Calculated properties

compound  method  remark  energy relative to the lonsdaleite structure [meV/atom]
Ge (germanium)  DFT (r2SCAN)  -  -19.32
Si (elemental silicon)  TPSS  doubtful: it includes the strain energy of another functional's geometry  -10.73